InAs (F-43m) (in compression along [111], other stresses relaxed) was studied in r2SCAN, where its interatomic distance of the most elongated In-As neighbor pair at 10% strain in compression equals 2.634 Å, its interatomic distance of the most elongated In-As neighbor pair at 12% strain in compression equals 2.636 Å, its interatomic distance of the most elongated In-As neighbor pair at 14% strain in compression equals 2.639 Å, its interatomic distance of the most elongated In-As neighbor pair at 16% strain in compression equals 2.645 Å and its interatomic distance of the most elongated In-As neighbor pair at 18% strain in compression equals 2.650 Å.